Computed values

When the Si vacancy next to substitutional F on the C site in 4H-carborundum (polytype 4H, total charge Q = -1, local symmetry Cs) is calculated with RPBE at r2SCAN's lattice, the mean F–Si distance (defect F to 2 Si neighbours) is 1.953 Å.
We ran PBEsol at r2SCAN's lattice on substitutional F on the O site in α-quartz silicon(IV) oxide (space group P3<sub>2</sub>21) (C1-symmetric defect with net charge +1) and found that its mean F–Si distance (defect F to 2 Si neighbours) is 1.765 Å.